RPBE on r2SCAN geometries gives an Ga atom occupying an Ta site in amorphous TaC (mean over sites) (remark: not checked against measurements; a learned potential made the glass; some hops end in hardly any well; some hops differ from the host atom's; other atoms move most in some hops; some hops don't start from their lowest state; only 2 sites gave a value; sites were chosen for an easy hop of the host's atom) a Q − Q<sub>self</sub> for the vacancy hop, with Ta as the self-diffusing atom (barrier difference less binding) of -1.71 eV. PBEsol on r2SCAN geometries gives Si on Ta's site in amorphous Ni50Ta50 (mean over sites) (remark: the same calculation in r2SCAN missed its lab check; a learned potential made the glass; some hops differ from the host atom's; only 2 sites gave a value; sites were chosen for an easy hop of the host's atom) a Q − Q<sub>self</sub> for the vacancy hop, with Ta as the self-diffusing atom (barrier difference less binding) of 0.52 eV.